- zirconium ruthenium carbide ZrRu$_{3}$C (space group Pm$\bar{3}$m), Na on the Zr site, 1 in 8: r2SCAN substitution energy 3.51 eV
- (10$\bar{1}$0) intermetallic HfPdNiAl surface (space group P6$_{3}$mc), 10.8 Å film: GAM (remark: doubtful: it includes the strain energy of another functional's geometry) surface energy σ 2.36 J/m²
- Tl2HfBr2I4 (space group C2/m): MS2 calculated energy band gap 2.34 eV
- Ir2Rh3 (space group P-1), neutral Rh vacancy (site 3 of 3), 30-atom cell, Rh-rich: LDA (remark: doubtful: it includes the strain energy of another functional's geometry) formation energy E$_{f}$ 2.65 eV
- Sc$_{6}$SiSe$_{5}$, (010) film, about 12 Å thick ({110} on the underlying cubic axes), with Al for the outermost Sc: HSE06 calculated energy band gap 0.00 eV
- thorium palladium germanide ThPd$_{2}$Ge$_{2}$, (100) film, about 8 Å thick, with Sn for the outermost Ge: PBEsol DOS within ~0.2 eV of E$_{F}$ 0.635 states/eV per atom
- Mo$_{2}$Nb$_{2}$S$_{7}$Se (space group P3m1), neutral vacant S site (site 6 of 7), 36-atom cell: r2SCAN+D3(BJ) mean outward displacement of first-shell atoms from the defect site 0.029 Å, maximum host-atom displacement Δr$_{max}$ 0.129 Å
- zinc-blende AlP (space group F$\bar{4}$3m): B3LYP+SOC aggregate compressional wave velocity V$_{P}$ 8.256 km s⁻¹, speed of sound (shear waves, polycrystal) 4.849 km s⁻¹, θ$_{D}$^el 580.1 K [experimental value: Debye temperature = 687 K (300 K)]
- intermetallic BaCa$_{6}$ (space group R$\bar{3}$): r2SCAN DOS within ~0.2 eV of E$_{F}$ 1.354 states/eV per atom
- Sr3SSe2 (space group P-3m1), (11-20) surface, 8.7 Å film: r2SCAN CBM depth below vacuum 1.81 eV
- zirconium tin sulfide ZrSn$_{4}$S$_{10}$ (space group C2/m), sheet, 2 layers: r2SCAN+D3(BJ)-ATM IP 6.97 eV
- MnPt4Co2Ni2 (space group Immm): SevenNet-0 (machine-learned potential) bulk modulus B$_{0}$ 201 GPa
- Y6CoSb2 (space group P-62m): PET-OMat-S (machine-learned potential) bulk modulus B$_{0}$ 58 GPa
- HAlSO5 (space group C2/c), Pb substituting for Al, 1 in 4: PBEsol cell spin magnetic moment 1 μ_B, maximum local spin moment 0.196 μ_B
- ScLaGeO$_{5}$ (space group C2/c), Y on the La site, 1 in 4: HSE06 substitution energy 0.22 eV
- GaAlCuAgSe$_{2}$Te$_{2}$ (space group C2): HSE06 calculated energy band gap 1.51 eV